Calculated properties

[DD-RSH-CAM] M'-YTaO4, tin substitutional on yttrium (SnY), 1 in 4 (remark: doubtful: the k-mesh, or the interpolation on it, may be too coarse): total spin magnetic moment of the cell = 0.250 μ_B, maximum local spin moment = 0.123 μ_B
[LDA] ordered BeS0.5Se0.5 (No. 115), arsenic substitutional on sulfur (AsS), 1 in 16 (remark: doubtful: the moment doesn't fit the electron count, so bands are partly filled on this k-mesh): total spin magnetic moment of the cell = 0.752 μ_B, maximum local spin moment = 0.185 μ_B
[PBEsol] K3TaSeTe3 (R3m), neutral Ta-on-Te antisite, 32-atom cell: total spin magnetic moment of the cell = 3 μ_B, maximum local spin moment = 1.013 μ_B
[r2SCAN+rVV10] CaFeGaO4 (No. 63), neutral lithium at an interstitial site (Li_i), 28-atom cell (remark: doubtful): total spin magnetic moment of the cell = 0.420 μ_B, maximum local spin moment = 3.813 μ_B
[r²SCAN] PtNiC6N6 (No. 225), neutral carbon-on-nitrogen antisite defect (CN), 28-atom cell: total spin magnetic moment of the cell = 3 μ_B, maximum local spin moment = 1.684 μ_B
[WC] Cs4AgI3 (No. 65), selenium substitutional on iodine (SeI) (site 2 of 2), 1 in 12: total spin magnetic moment of the cell = 1 μ_B, maximum local spin moment = 0.423 μ_B
[TM] InGa5Al2N8 (P-4m2), Si substituting for N (next to 1 Al and 3 Ga), 1 in 16: total spin magnetic moment of the cell = 1 μ_B, maximum local spin moment = 0.171 μ_B
[r2SCANh] NiV2O6 (No. 38), nitrogen substitutional on oxygen (N_O) (2-fold site), 16.7% N: total spin magnetic moment of the cell = 3 μ_B, maximum local spin moment = 1.762 μ_B
[DD-r2SCANH] ordered Ga0.5Al0.5P (No. 5), neutral phosphorus-on-gallium antisite defect (PGa) (site 1 of 4), 32-atom cell (remark: doubtful): total spin magnetic moment of the cell = 0.000 μ_B
[PBEsol] MnGa2S2Se2 (No. 1), indium substitutional on gallium (InGa) (site 2 of 2), 1 in 10: total spin magnetic moment of the cell = 25 μ_B, maximum local spin moment = 4.116 μ_B
[vdW-DF-C09] CaTiGeO5 (No. 15), bismuth substitutional on germanium (BiGe), 1 in 4: total spin magnetic moment of the cell = 1 μ_B, maximum local spin moment = 0.260 μ_B
[r²SCAN] Ca3Mn2O7 (No. 36), aluminum substitutional on manganese (AlMn), 25% Al (remark: not the ground state): total spin magnetic moment of the cell = 8 μ_B, maximum local spin moment = 2.564 μ_B
[WC] GeSe2 (No. 122), platinum substitutional on germanium (PtGe), 1 in 16: total spin magnetic moment of the cell = 2 μ_B, maximum local spin moment = 0.486 μ_B
[WC] Mg6S5Se (No. 12), arsenic substitutional on selenium (AsSe), 1 in 6: total spin magnetic moment of the cell = 1 μ_B, maximum local spin moment = 0.461 μ_B
[MS0] InAl5P2As4 (No. 1), neutral aluminum-on-arsenic antisite defect (AlAs) (site 1 of 4), 24-atom cell (remark: doubtful: the moment doesn't fit the electron count, so bands are partly filled on this k-mesh): total spin magnetic moment of the cell = 1.329 μ_B, maximum local spin moment = 0.115 μ_B
[mBEEF] LiZrPdIn (No. 216), neutral zirconium-on-palladium antisite defect (ZrPd), 32-atom cell (remark: doubtful: the moment doesn't fit the electron count, so bands are partly filled on this k-mesh): total spin magnetic moment of the cell = 3.489 μ_B, maximum local spin moment = 0.851 μ_B
[PBEsol+U] scheelite-type ScVO4 (I41/a), Se substituting for V, 1 in 8: total spin magnetic moment of the cell = 1 μ_B, maximum local spin moment = 0.952 μ_B
[HSE06] HgZn5S6 (P3m1), Cl substituting for S (site 5 of 6), 1 in 24 (remark: doubtful): total spin magnetic moment of the cell = 0.000 μ_B, maximum local spin moment = 0.000 μ_B
[MN15-L] NaAgC2N2 (No. 166), mercury substitutional on silver (HgAg), 1 in 4 (remark: doubtful): total spin magnetic moment of the cell = 1 μ_B
[TASK] Mg2GeO4 (Fd-3m), Br substituting for O, 1 in 32: total spin magnetic moment of the cell = 1 μ_B, maximum local spin moment = 0.334 μ_B
[r²SCAN] FeMoO4 (No. 216), vanadium substitutional on molybdenum, 1 in 4: total spin magnetic moment of the cell = 17 μ_B, maximum local spin moment = 3.561 μ_B
[PBEsol] AgC2N2H4S (P-1), Cd substituting for Ag, 1 in 6: total spin magnetic moment of the cell = 1 μ_B, maximum local spin moment = 0.194 μ_B
[PBEsol] In2Ga3Al3P8 (No. 6), silicon substitutional on aluminum (SiAl) (site 2 of 3), 1 in 6 (remark: doubtful: the moment doesn't fit the electron count, so bands are partly filled on this k-mesh): total spin magnetic moment of the cell = 0.542 μ_B, maximum local spin moment = 0.050 μ_B
[PBEsol+D3(BJ)] MgZn4S4Te (No. 160), antimony substitutional on sulfur (SbS) (site 3 of 4), 1 in 16 (remark: doubtful): total spin magnetic moment of the cell = 0.000 μ_B, maximum local spin moment = 0.000 μ_B